Task: estimate the DD-PBE0 on HSE06 geometries result for a complex of Zn incorporated on the Al sublattice and Ge incorporated on the Al sublattice in 2H-AlN (charge +1, spin 1/2, about C1 symmetry, nucleus: Al with 4 N at 1.87 to 1.90 Å, 1.9 Å from the atom with the most spin, the higher in isotropic coupling's size of 2 such) (remark: the isotropic part lacks core polarization).
Answer: ²⁷Al isotropic hyperfine coupling constant -23.9 MHz and ²⁷Al dipolar hyperfine coupling b (A_∥ = a_iso + 2b) 0.98 MHz